Computed values

## the reaction CH3CH2OH* → CH3CHOH* + H* on Ir(111) precovered with 3.1 acac per nm², 1.61 nm² cell, acac: acetylacetonate
rev-vdW-DF2 results
remark: the layer has a lower arrangement that the search missed; the search may have missed a lower arrangement of the layer
TS C···H distance (bond cleavage): 1.66 angstrom
magnitude of the TS imaginary frequency with the slab atoms held fixed: 681 1/cm
Bader charge on the adsorbate in the transition state (net): 0.11 e
ZPE correction to the forward barrier: -0.17 eV

## F at a subsurface interstitial site of Al-terminated RuAl(100), F adlayer at 5.6 at./nm² (4 at./cell), most weakly held atom buried at its energetically preferred site no more than 2.15 Å down, rest of the layer still on the surface
rev-vdW-DF2 results
remark: this method missed its lab check on pure metals; metastable, as a structure with another adatom moved lies lower; reference state: has an imaginary mode, so a lower structure may lie near
E_rel with respect to F_ads: 4.97 eV

## α-Al2O3 (space group R-3c), Y_Al-O_i pair, charge +2, spin 1, about C1 symmetry, nucleus: O with 1 O at 1.38 Å, 1 Al at 1.81 Å and 1 Y at 2.37 Å, part of the defect, 3.97 Å from the atom with the most spin
r2SCAN on HSE06 geometries results
¹⁷O quadrupole coupling constant: -17.2 MHz
integrated spin magnetization in the atom's Voronoi volume: 0.288 electrons

## the aqueous cleavage of the W-O bond of WO2(OH)-OWO2OH (a cluster model of WO3) by water, no further explicit waters, etchant at 1 mol/L, hydrolysis
r2SCAN-D4/SMD//B3LYP-D4 results
remark: this method missed its lab check; includes the metal's uptake of water; the metal may hold too few waters; forms with a further bridge, which can be much lower, were left out
Gibbs free energy of association of the separated reactants into the reactant complex at 25 °C: -4.3 kJ mol⁻¹
free energy change from the separate reactants to the W-O bond-breaking transition state at 25 °C: 19.6 kJ mol⁻¹
product-complex free energy at 25 °C, referenced to the free reactants: 15.7 kJ mol⁻¹